compound	symmetry	case	method	remark	result
In1 Na1 S2	R-3m, no. 166	substitutional Cl on the S site, site fraction 1/14	DFT (PBEsol)	-	ΔE_sub -0.04 eV
O12 Re3 W1	Pmm2, no. 25	-	r2SCAN+rVV10	doubtful	average DOS within approximately ±0.4 eV of the Fermi level 0.275 states/eV per atom